Calculated properties

## NH2/NH-terminated a-Si3N4 (4.3 NH2 nm⁻², 4.3 NH nm⁻²), N atom (bonded to 2 C and Zr, and to Si of the surface) of intact adsorbed Zr(NMe2)4, coverage 0.86 per nm²
r²SCAN ΔSCF on r²SCAN+rVV10 geometries results
remark: its lab check passed, but had no case like this; one small patch, and a learned potential made the glass; the surface is metastable, as it has a lower form; partly dissociated, with a bond stretched by over 18%; a bond of the surface opens
BE(N 1s) relative to E_vac of the surface prior to adsorption (single-line experimental calibration): 403.46 eV
ΔEB(N 1s) relative to the substrate line: 2.44 eV
N 1s BE shift from the substrate line (initial-state part only): 2.27 eV
N 1s core-level shift from the substrate line (final-state part only): 0.17 eV